Mg4Pt5Cu (P4/mmm)
functional: r2SCAN+SOC
DOS near EF (about ±0.2 eV): 0.256 states/eV per atom

Ir2Rh(001) (Immm), d_slab = 4.0 Å
functional: r2SCAN+SOC
remark: doubtful: it includes the strain energy of another functional's geometry
surface formation energy: 3.17 J/m2

HfRuPtSi2 (I-4m2), neutral antisite Ru on the Pt sublattice, 45-site supercell, all Δμ = 0 relative to the elemental phases
functional: MACE-MPA-0 (machine-learned potential)
E_form: 0.16 eV

Ca2IrPdZn (Imm2), (100) surface, 8.3 Å film
functional: optB88-vdW
remark: doubtful: it includes the strain energy of another functional's geometry
surface formation energy: 1.35 J/m2

MgMo4Ir5 (P4/mmm)
functional: DFT (PBEsol)
bulk modulus B0: 274 GPa

U3O8(100) (Cmmm), d_slab = 6.9 Å
functional: DFT (PBEsol)
surface formation energy: 0.62 J/m2

Hf3Pd2In3 (P-62m)
functional: AM05
remark: doubtful: it includes the strain energy of another functional's geometry
E_form: -0.47 eV atom⁻¹

CsRb3Zn2Sn2 (Pm), Li substituting for Zn, 1 in 8
functional: DFT (PBEsol)
remark: doubtful: the moment doesn't fit the electron count, so bands are partly filled on this k-mesh
total spin magnetic moment of the cell: 0.530 Bohr magnetons
maximum spin magnetic moment on a single atom: 0.057 Bohr magnetons

Mg5Au6Ga (C2/m), neutral Mg vacancy (next to 8 Au and 6 Mg), 24-atom cell
functional: PBEsol+SOC
remark: doubtful
DOS near EF (about ±0.4 eV): 0.309 states/eV per atom

In4Ga3AlN8 (Cmm2), substitutional C on the N site (next to 3 Ga and 1 In), on 1 of 16 sublattice sites
functional: HSE06 hybrid DFT
substitution energy: 3.55 eV

La2NiTiO6(11-20) (R-3), d_slab = 8.3 Å
functional: PBEsol+DMFT
remark: not the ground state
calculated energy band gap: 2.91 eV

Zr2Nb (P4/nmm), neutral vacant Zr site (13-fold site), 24 atoms per supercell
functional: r2SCAN+SOC
DOS near EF (about ±0.4 eV): 1.343 states/eV per atom

Ga5Al3P2As6 (Pm)
functional: DD-RSH-CAM
calculated largest Eg near the Fermi energy: 2.012 eV
calculated energy gap between occupied and unoccupied states: 2.012 eV

TiNi2Cu(110) (P4/mmm), d_slab = 10.7 Å
functional: HSE12
remark: doubtful: it includes the strain energy of another functional's geometry
surface formation energy: 1.85 J/m2

In3GaSe4 (Cm)
functional: TASK
hole effective mass mh* harmonically averaged over directions: 0.349 m_0

Rb2MgClBr3 (Immm), (100) surface, 5.0 Å film
functional: DFT (PBEsol)
ionisation energy: 5.90 eV